Q: What does RPBE give for the La-Co-Al compound LaCo3Al3 [P4/nmm] (compare: mixture)?
A: The bandgap computed using the RPBE functional is 0.00 eV.

Q: What does RPBE give for the Sr-Pt-Bi compound Sr5PtBi3 [P63/mcm] (compare: mixture)?
A: The bandgap computed using the RPBE functional is 0.00 eV.